Simulation summary

When a Cl atom (bonded to 2 Al) of intact adsorbed Al2Cl6 on α-cristobalite SiO2(101) with 4.9 single silanols per nm² (coverage 0.61 per nm²) is calculated with r2SCAN ΔSCF on r2SCAN+rVV10 geometries (remark: not checked against measurements; partly dissociated, with a bond stretched by over 18%; at best metastable, as a reacted form is lower), the Cl 2p3/2 XPS peak shift in binding energy, referenced to Cl with 2 bonded Al neighbours in Al₂Cl₆ vapour is -1.34 eV, the initial-state term of ΔEB(Cl 2p3/2) relative to Cl attached to 2 Al in Al₂Cl₆ gas is -0.58 eV and the electronic relaxation part of the chlorine 2p3/2 XPS shift, referenced to Cl attached to 2 Al in Al₂Cl₆ vapour is -0.76 eV.
When a Cl atom (in BCl2; bonded to B, and to Ru of the surface; one of 2 alike) of reacted BCl3 (split into BCl2 (on Ru) and Cl (on Ru)) on bare Ru(0001) surface (coverage 0.99 × 10¹⁴ cm⁻²) is calculated with RPBE ΔSCF on r2SCAN+rVV10 geometries (remark: not checked against measurements; other products may be lower), the ΔBE(Cl 2p3/2) vs. Cl bonded to B in BCl₃(g) (adsorbate-free surface work function Φ added) is -2.77 eV.
We ran PBEsol ΔSCF on r2SCAN+rVV10 geometries on a Cl atom (bonded to Hf, and to Hf of the surface; one of 2 alike) of intact adsorbed HfCl4 on fluorinated (001) surface of monoclinic HfO₂ with a bridging F coverage of 7.6 nm⁻² (coverage 0.95 × 10¹⁴ cm⁻²) (remark: not checked against measurements; one of several forms of this termination; the surface is metastable, as it has a lower form) and found that its chemical shift ΔEb of the chlorine 2p3/2 binding energy relative to chlorine bonded to hafnium in HfCl₄ vapour is -1.41 eV.
We ran r2SCAN ΔSCF on r2SCAN+rVV10 geometries on a Cl atom (in Cl2Hf; bonded to Hf; accepting an H bond from O) of the adsorbed product of the step O-H* + O-HfCl3* → (O)2HfCl2* + HCl (earlier: HfCl4 binds at O-H and loses Cl as HCl) on hydroxylated α-Al2O3(0001), with 15.3 bridging OH per nm² (coverage 0.73 per nm²) (remark: not checked against measurements; the product may have lower forms) and found that its chemical shift ΔEb of the chlorine 2p3/2 binding energy relative to chlorine bonded to hafnium in HfCl₄ vapour is -3.37 eV, its Cl 2p3/2 BE shift, initial-state part (reference: Cl bonded to Hf in gas-phase HfCl₄) is -2.53 eV and its final-state term of ΔBE(Cl 2p3/2) vs. gas-phase HfCl₄ (reference Cl bonded to Hf) is -0.84 eV.